Simulation summary

one Ag atom adsorbed on the Al(111) slab with an applied equibiaxial tensile strain of 1.5%; r²SCAN+rVV10; distance to the nearest Al atom (at its lowest site) 2.57 Å; height above the clean surface's outermost atom (at its lowest site) 1.92 Å; Bader charge (at its lowest site) -0.94 e; magnitude of its Hirshfeld spin moment (at its lowest site) 0.00 μB; energy in the hcp hollow less that in the fcc hollow 0.022 eV